Computed values

Calculations on CuCdScS3 in Cm (on the lattice of CuCdGaS3) with HISS yield a calculated band gap of 2.94 eV.